Li3ScB2O6 (#14), substitutional silicon on the boron site, 1 out of 8 / r2SCAN+D3(BJ) / total magnetization of the cell 1 μ_B / max. atomic spin moment ms 0.225 μ_B
PtZnIn(110) surface (#216), t_film = 10.9 Å / HSE12s+SOC (remark: doubtful: the k-mesh, or the interpolation on it, may be too coarse) / N(E) within ~0.2 eV of EF 0.389 states/eV per atom
NbPt3, slab cut parallel to the (100) plane, t ≈ 9 Å, outermost Pt atoms replaced with Au / WC / N(E) within ~0.2 eV of EF 0.599 states/eV per atom
SnZr2STe4Se (Cm) / r²SCAN (remark: doubtful: it relaxed to a cell whose proportions differ from the given one's by over 8%) / N(E) within ~0.4 eV of EF 0.282 states/eV per atom / GH 11.51 GPa / Young's modulus (Voigt–Reuss–Hill average) 28.55 GPa / maximum zone-centre phonon frequency ω_max of the modelled cell 284.0 cm-1 / ν (Hill average) 0.240 / polycrystalline longitudinal elastic wave velocity vl 2.497 km/s
LaNi2Al5 (Immm), (010) surface, 17.5 Å film / r²SCAN / surface energy per unit area 1.7 J/m^2
Ca6S2OCl6 (#162) / GAM / hole effective mass (harmonic mean over directions) 1.561 m0
Fe8Pt (#139) / PET-OMat-S (machine-learned potential) / volume per atom 12 Å³ per atom
TiTa8 (#139) / HSE (remark: doubtful: it includes the strain energy of another functional's geometry) / E_form 0.0 eV atom⁻¹
Ba2LuScAu2Te6 (#12) / GGA-PBEsol / GH 19.71 GPa / Young's modulus (Voigt–Reuss–Hill average) 51.33 GPa / maximum zone-centre phonon frequency ω_max of the modelled cell 198.6 cm-1 / ν (Hill average) 0.302 / polycrystalline longitudinal elastic wave velocity vl 2.996 km/s / vt (polycrystal) 1.594 km/s
Ga2Al5PAs6 (#8), neutral phosphorus antisite on the gallium site (next to 4 As), 28 atoms/cell / GGA-PBEsol / average displacement of first-nearest-neighbor atoms away from the defect site 0.050 Å / max. displacement of host atoms 0.074 Å
Hf2IrAl3 (#194), neutral aluminum antisite on the iridium site, 36-atom supercell, referenced to the pure elements / LDA (remark: doubtful: it includes the strain energy of another functional's geometry) / energy of formation 1.4 eV
Mg2Pd4AuBi (#166) / r²SCAN / E_form -0.5 eV atom⁻¹